formula; symmetry; case; theory; second-order elastic constant C44 [GPa]; Poisson's ratio from the Hill-averaged bulk and shear moduli
LiIn; Pm-3m; on the lattice of LiPb; DFT (r2SCAN); 27.45; 0.264